At the DFT-LDA level, ZnTaVO6 (zinc tantalum vanadium oxide) (#8) (remark: doubtful: it includes the strain energy of another functional's geometry) shows an energy relative to the composition-weighted average of ZnV2O6 and ZnTa2O6 in their C2/m forms of 10.63 meV per atom.